| crystal | system | theory | remark | result |
|---|---|---|---|---|
| Zr-substituted anatase TiO$_{2}$ (1 Zr on Ti sites per 16 formula units) | fully optimized at 0 GPa, P-4m2 space group | r²SCAN+rVV10 | not checked against measurements | ECN of Zr 5.9; largest zirconium shift from the ideal position 0.00 Å; largest oxygen shift from the ideal position 0.12 Å |
| monoclinic ZrO$_{2}$ (P21/c) | at zero stress | r²SCAN+rVV10 | - | effective coordination number (ECN) of Zr 6.7; average bond length of Zr 2.142 Å; effective coordination number (ECN) of O 3.4; average bond length of O 2.143 Å |
| Ba$_{3}$Zr$_{2}$O$_{7}$ (Ruddlesden-Popper) | fully optimized at 0 GPa, I4/mmm space group | r²SCAN+rVV10 | not checked against measurements; functionals give different space groups | ECN of Zr 6; largest zirconium shift from the ideal position 0.04 Å; largest oxygen shift from the ideal position 0.05 Å |
| perovskite SrTiO3 with 1 Zr for Ti in 4 formula units | (001) film at +2% biaxial strain, space group P1 | r²SCAN+rVV10 | not checked against measurements; for one orientation of the dopants | ECN of Zr 5.9; largest zirconium shift from the ideal position 0.08 Å; average Ti bond length 1.942 Å; minimum first-shell bond length R$_{min}$ of Ti 1.861 Å; ECN of Ti 5.3; largest titanium shift from the ideal position 0.21 Å |
| non-polar orthorhombic (Pbcn) HfO2 with Zr on 25% of the cation sites, with the dopants filling adjacent cation planes in turn, normal to the polar phase's a axis | fully relaxed Hf$_{24}$Zr$_{8}$O$_{64}$ supercell | r²SCAN+rVV10 | - | effective coordination number (ECN) of Zr 5.8; average bond length of Zr 2.093 Å; effective coordination number (ECN) of Hf 5.9; average bond length of Hf 2.082 Å; effective coordination number (ECN) of O 2.9; average bond length of O 2.085 Å |
| tetragonal (P42/nmc) HfO2 with Zr on 50% of the cation sites, with the dopants filling adjacent cation planes in turn, normal to the polar phase's b axis | stress-free, Hf16Zr16O64 cell | r²SCAN+rVV10 | - | effective coordination number (ECN) of Zr 6.7; average bond length of Zr 2.155 Å; effective coordination number (ECN) of Hf 6.6; average bond length of Hf 2.140 Å; effective coordination number (ECN) of O 3.3; average bond length of O 2.148 Å |
| perovskite CaZrO3 | (001) film at +2% biaxial strain, space group P21/m | r²SCAN+rVV10 | not checked against measurements | ECN of Zr 6; largest zirconium shift from the ideal position 0.00 Å; largest oxygen shift from the ideal position 0.64 Å |
| tetragonal-phase ZrO$_{2}$ (P42/nmc) with substitutional nitrogen on 3.12% of the anion sublattice and 1.56% of oxygen sites left empty as compensating vacancies | coherent with the polar phase's (001) plane at -2% biaxial strain, in its own energetically preferred orientation, Zr$_{32}$O$_{61}$N$_{2}$ simulation cell | r²SCAN+rVV10 | - | effective coordination number (ECN) of Zr 6.7; average bond length of Zr 2.153 Å; effective coordination number (ECN) of O 3.4; average bond length of O 2.152 Å; effective coordination number (ECN) of N 3.8; average bond length of N 2.164 Å |
| perovskite BaZrO3 | (001) film at +2% biaxial strain, space group Fmmm | r²SCAN+rVV10 | not checked against measurements | ECN of Zr 6; largest zirconium shift from the ideal position 0.00 Å; largest oxygen shift from the ideal position 0.12 Å |
| non-polar orthorhombic (Pbcn) HfO2 with Zr on 75% of the cation sites, with the dopants filling adjacent cation planes in turn, normal to the polar phase's b axis | fully relaxed Zr$_{24}$Hf$_{8}$O$_{64}$ supercell | r²SCAN+rVV10 | - | effective coordination number (ECN) of Zr 5.8; average bond length of Zr 2.097 Å; effective coordination number (ECN) of Hf 5.8; average bond length of Hf 2.079 Å; effective coordination number (ECN) of O 2.9; average bond length of O 2.092 Å |
| anatase TiO2 with 1 Zr for Ti in 8 formula units | (101) film at +2% biaxial strain, space group P1 | r²SCAN+rVV10 | not checked against measurements | ECN of Zr 5.9; largest zirconium shift from the ideal position 0.05 Å; largest oxygen shift from the ideal position 0.16 Å |
| perovskite BaTiO3 with 6 Zr for Ti in 8 formula units | one quasi-random cell, stress-free, space group P4mm | r²SCAN+rVV10 | not checked against measurements; its symmetry isn't settled | ECN of Zr 6; largest zirconium shift from the ideal position 0.04 Å; average Ti bond length 1.952 Å; minimum first-shell bond length R$_{min}$ of Ti 1.811 Å; ECN of Ti 5; largest titanium shift from the ideal position 0.17 Å |
| polar orthorhombic (Pca21) HfO2 with Zr on 50% of the cation sites | stress-free, one quasi-random Hf16Zr16O64 cell | r²SCAN+rVV10 | - | effective coordination number (ECN) of Zr 6.8; average bond length of Zr 2.145 Å; effective coordination number (ECN) of Hf 6.8; average bond length of Hf 2.134 Å; effective coordination number (ECN) of O 3.4; average bond length of O 2.138 Å |
| Sr$_{4}$Zr$_{3}$O$_{10}$ (Ruddlesden-Popper) | fully optimized at 0 GPa, P21/c space group | r²SCAN+rVV10 | not checked against measurements; the Ruddlesden-Popper cell can't hold tilts that may lower it | ECN of Zr 6; largest zirconium shift from the ideal position 0.10 Å; largest oxygen shift from the ideal position 0.44 Å |
| perovskite-phase SrTiO$_{3}$ with Zr occupying 1 of the Ti sites in 4 formula units | pseudomorphic (001) film on SrMoO$_{3}$, P1 symmetry | r²SCAN+rVV10 | not checked against measurements; for one orientation of the dopants | ECN of Zr 6; largest zirconium shift from the ideal position 0.04 Å; average Ti bond length 1.949 Å; minimum first-shell bond length R$_{min}$ of Ti 1.857 Å; ECN of Ti 5.6; largest titanium shift from the ideal position 0.15 Å |
| perovskite-type SrZrO$_{3}$ | +3% biaxial strain in the (001) film plane, Pnma symmetry | r²SCAN+rVV10 | not checked against measurements | ECN of Zr 5.9; largest zirconium shift from the ideal position 0.00 Å; largest oxygen shift from the ideal position 0.49 Å |
| a (001) superlattice of anatase TiO2 and ZrO2 | 3 and 1 cation planes in turn, stress-free, space group C2 | r²SCAN+rVV10 | not checked against measurements; its symmetry isn't settled | ECN of Zr 5.7; largest zirconium shift from the ideal position 0.00 Å; largest oxygen shift from the ideal position 0.20 Å |
| monoclinic (P21/c) ZrO2 with uncompensated vacancies on 1.56% of the O sites | clamped to the polar phase's (001) plane at 0% biaxial strain, in its own lowest orientation, Zr32O63 cell | r²SCAN+rVV10 | - | effective coordination number (ECN) of Zr 6.6; average bond length of Zr 2.140 Å; effective coordination number (ECN) of O 3.4; average bond length of O 2.140 Å |